First-principles data

DFT (PBEsol) gives the (010) surface of BaAgSbSe3 in P21/m (6.3 Å film) a conduction band minimum below the vacuum level of 3.64 eV.

r2SCAN+rVV10 gives a sheet of Mo3S2SeTe3 in Cm (N = 2 layers) (remark: doubtful) a conduction band minimum below the vacuum level of 4.74 eV.

HSE06 hybrid DFT predicts that the (100) facet of K2NaNbSe4 in I-42m (12.0 Å thin film) has a conduction band minimum below the vacuum level of 3.68 eV.

HSE06 hybrid DFT predicts that the (110) surface of RbNbS3 in Cmc21 (12.2 Å film) has a conduction band minimum below the vacuum level of 4.14 eV.

r2SCAN meta-GGA predicts that the (110) surface of WTiO4 in Pmc21 (3.6 Å film) has a conduction band minimum below the vacuum level of 4.35 eV.

HSE06 hybrid DFT gives the (11-20) surface of CsTlTe in P3m1 (14.9 Å film) a conduction band minimum below the vacuum level of 1.71 eV.

DFT (PBEsol) predicts that the (110) facet of YTaN2O in Pmc2_1 (9.0 Å thin film) has a conduction band minimum below the vacuum level of 2.90 eV.

DFT (PBEsol) predicts that the (010) facet of In2Al3P3As2 in Imm2 (8.1 Å thin film) has a conduction band minimum below the vacuum level of 4.29 eV.